First-principles data

CoPdAgIn intermetallic in Pmmm ([001]–[010] shear strain: +4.5%) was studied in CHGNet 0.3.0 (machine-learned potential) (remark: doubtful: it relaxed to a cell whose proportions differ from the given one's by over 8%), where its elastic strain energy equals 4.677 meV per atom and its shearing stress equals 1.956 GPa. ordered Hf0.5Ti0.5PdCuAl in P-4m2 was studied in HSE, where its calculated E_g equals 0.00 eV. the potassium silver zirconium selenide KAg3ZrSe4 in P-43m was studied in AM05, where its ΔE_f equals -0.72 eV per atom. YScHf intermetallic in I4mm was studied in MS-PBEl, where its ΔE_f equals 0.12 eV per atom. Within vdW-DF2, Ca2SF2 in P-3m1 is found to have a lowest optical phonon frequency at Γ (imaginary shown as negative) of 148.9 cm⁻¹. Within GGA-PBEsol, the gold bismuth sulfide AuBiS2 in R-3m (biaxial ε_∥ = +1.5%, (0001) plane) is found to have a lowest optical phonon frequency at Γ (imaginary shown as negative) of 42.46 cm⁻¹, a direction-averaged optical dielectric constant of 9.822 and a static refractive index n(0) averaged over directions of 3.134. Within r2SCAN+rVV10, AgCu2Al intermetallic in Pmm2 is found to have a cell volume per atom of 13.5 Å³ per atom. the niobium cobalt silicide NbCoSi2 in P4/nmm was studied in PBEsol+DMFT, where its calculated E_g equals 0.00 eV.